Computed values

Crystal	Case	Method	Result
4H-SiC	C self-interstitial paired with a B-for-Si substitution, 4H polytype, charge state +1, point group Cs	RPBE at r2SCAN's lattice	bond length B-C (the shortest at the defect) 1.463 Å
c-Si	C interstitial paired with substitutional B, C2v-symmetric defect, net charge 0	PBEsol at r2SCAN's lattice	bond length B-C (at the defect, 64-site cell, one k-point) 1.474 Å